Compound, Symmetry, Case, Theory, Net spin moment of the cell [μB], Largest spin moment on one atom [μB]
InGaAl2O6, "R3, no. 146", "Cd substitutional on Ga, substituted fraction x = 1/4", PBEsol, 1, 0.106